Calculated properties

HISS predicts that C_O+F near the a-SiO2/a-InGaZnO4 interface (model 2) (distance from interface 1 into the amorphous InGaZnO4: 6.6 Å) (remark: one site in one model; includes a wider rearrangement of the stack; an unsure charge correction; not checked against measurements) has a ΔE of the passivation reaction with F2 molecules as reference, EF = midgap of a-InGaZnO4 (ΔE < 0 exothermic) of -2.22 eV and a ΔE of the reaction defect + HF → passivated defect + 1/2 H2 at EF = midgap of amorphous InGaZnO4 (ΔE < 0 exothermic) of 0.82 eV.